DFT results

An O atom (bonded to 2 Ga and 2 Zn at 1.96 to 2.09 Å) in amorphous InGaZnO4 (a-InGaZnO4) (defect-free, quenched sample 6) was studied in r2SCAN with semicore states (remark: such values missed their lab check; a learned potential made the glass), where its ¹⁷O NMR quadrupolar coupling parameter C_Q equals 4.00 MHz.